Calculated properties

Compound & Space group & Case & Functional & Remark & Result & expt. \\
\hline
hexagonal Laves phase Os$_{2}$Ho & - & (11$\bar{2}$2) slab & r²SCAN & - & workfunction 3.9 eV & - \\
orthorhombic MoAs$_{2}$O$_{6}$ & Aea2 & - & r²SCAN+rVV10 & - & volume 14 Å^3/atom & - \\
niningerite (MgS) & - & silver atom occupying a magnesium lattice site & the study of a defect (r²SCAN, against HSE06's band edges, with one trapped carrier's self-interaction removed) & - & defect formation energy for a midgap Fermi level, minimized over the allowed atomic chemical potentials 0.16 eV & - \\
Ti2NbBi & P42/mmc & - & r²SCAN & - & largest site-resolved magnetic moment 0.62 Bohr magnetons; magnetization 0.27 T; spin polarization ratio at the Fermi energy (absolute value) 37 %; energy gain of the FM state over the most stable alternative spin configuration 14 meV per magnetic atom & - \\
orthorhombic Nd$_{3}$B$_{2}$N$_{4}$ & Immm & - & r²SCAN & 4f moments left out & net magnetization 0.0 μB/atom & - \\
tetragonal BaGe$_{2}$P$_{2}$ & P4$_{2}$mc & - & r²SCAN+rVV10 & - & mass density 4.63 g/cm3; formation energy with respect to competing phases -21 meV atom⁻¹; E$_{coh}$ 4.13 eV per atom & density = 4.6 g/cm³ (single crystal, measured density) \\
triclinic GaNiO$_{3}$ & P$\bar{1}$ & - & r²SCAN+U & - & volume increase of the Li-filled structure relative to the unfilled host 6.5 %; average Li intercalation voltage 3.34 V; E$_{hull}$ of the Li-filled phase (that phase excluded from the hull) 126 meV atom⁻¹; avg. E$_{bind}$ per interstitial Li atom 3.34 eV & - \\
kesterite ZnAg$_{2}$SiSe$_{4}$ & - & - & r²SCAN+rVV10 & - & net magnetization 0.0 μB/atom & - \\
triclinic NiCuSe$_{2}$ & P$\bar{1}$ & (101) slab, no spin & RPBE & - & surface energy 0.2 J/m^2 & - \\
monoclinic SnSeS & P2$_{1}$/c & - & r²SCAN+rVV10 & - & enthalpy of formation -0.4 eV per atom & - \\
triclinic W$_{5}$Li$_{7}$O$_{16}$ & P$\bar{1}$ & - & r²SCAN+U & the magnetic order is undecided & largest site-resolved magnetic moment 0.43 Bohr magnetons; magnetization 0.00 T & - \\
spinel Rh$_{2}$MgO$_{4}$ & Fd$\bar{3}$m & - & HSE06 & - & calculated energy band gap 3.1 eV & - \\
monoclinic Al$_{2}$ZnSe$_{2}$S$_{2}$ & C2 & - & r²SCAN & - & electron density-of-states effective mass 0.32 m₀; valence-band DOS effective mass 2.36 m₀; smallest vertical gap to the next band up among states near the conduction band edge 0.22 eV; lightest principal electron mass 0.21 m₀; effective electron mass m$_{n}$* in the direction of largest mass 0.45 m₀; energy separation between the CBM and the opposite-spin conduction band edge 0.00 eV & - \\
rhombohedral Pt$_{12}$Sc & R$\bar{3}$ & no spin & r²SCAN & - & volume 15 Å^3/atom & - \\
orthorhombic Sn$_{3}$In$_{3}$Tb$_{2}$ & Pmmm & - & r²SCAN+rVV10 & - & mass density 8.53 g/cm3; formation energy with respect to competing phases 18 meV atom⁻¹; total density of states (TDOS) at E$_{F}$ 0.41 per eV per atom & - \\
monoclinic Mo$_{2}$Dy$_{5}$O$_{12}$ & C2/m & - & r²SCAN & - & enthalpy of formation -3.4 eV per atom & - \\
tetragonal GaMg$_{2}$AgS$_{4}$ & I$\bar{4}$2m & - & HSE06 & - & enthalpy of formation -1.1 eV per atom & - \\
orthorhombic Tm$_{2}$S$_{3}$ & Pnma & (013) slab & r²SCAN+rVV10 & - & surface energy 0.9 J/m^2 & - \\
VPd6Au & Fm-3m & - & r²SCAN & - & enthalpy of formation -0.1 eV per atom & - \\
AgCuZnSnSe4 & I-4 & - & r²SCAN+rVV10 & - & G-modulus 20 GPa; modulus of elasticity in tension 54 GPa & - \\
rhombohedral Zn$_{16}$PdY$_{2}$ & R3m & - & r²SCAN & - & mass density 7.52 g/cm3; formation energy with respect to competing phases 0 meV atom⁻¹; E$_{coh}$ 2.22 eV per atom; total density of states (TDOS) at E$_{F}$ 0.33 per eV per atom & - \\
tetragonal Sn$_{4}$FeMg & I4/mcm & - & r²SCAN & - & Wulff shape elongation 1; flatness of the equilibrium crystal habit 1.107; fraction of the Wulff shape covered by the predominant {hkl} family 30 %; average surface energy of the equilibrium crystal shape 0.62 J/m^2; ΔE$_{f}$ (5 nm particle) 0.183 eV per atom; equilibrium morphology sphericity 0.96 & - \\
rhombohedral GdSbTe$_{3}$ & R3m & - & r²SCAN+rVV10 & - & enthalpy of formation -0.9 eV per atom & - \\
cubic La$_{32}$AsN$_{31}$ & Pm$\bar{3}$m & - & HSE06 & - & calculated energy band gap 0.6 eV & - \\